r2SCAN meta-GGA run on AgAlSnTe4 in I-4 (remark: doubtful) finished: relative permittivity εr (electronic contribution, averaged over directions) = 9.334, average κL at room temperature = 2.239 W/mK, 300 K lattice thermal conductivity (LTC) transverse to the c axis = 2.073 W/mK, phonon thermal conductivity along the c-axis at room temperature = 2.571 W/mK, κl,avg (300 K, no isotope scattering) = 2.263 W/mK, n_avg (long-wavelength limit, mean over directions) = 3.055